At the HSE06 level, a neutral vacant aluminum site (site 2 of 2) in ordered Sc0.2In0.4Al0.4N (Cm) (30-atom supercell) shows a theoretical widest gap in the density of states around E_F of 2.020 eV, a theoretical E_LUMO − E_HOMO of 0.000 eV, a net spin magnetisation per cell of 3 μB and a maximum site-projected spin moment of 0.617 μB.
At the r²SCAN level, GaAl3Sb4 (Cc) shows a theoretical widest gap in the density of states around E_F of 1.327 eV and a theoretical E_LUMO − E_HOMO of 1.327 eV.
At the r²SCAN level, IrNaS2 (R-3m) shows a lattice constant a of 3.645 Å and a c of 18.51 Å.
According to GGA-PBEsol, the (100) surface of BaSr4Ca8 (C2/m) (12.6 Å film) has an average nearest-neighbor distance of 3.824 Å, a film thickness (nucleus to nucleus) of 12.08 Å and a shortest interatomic distance of 3.690 Å.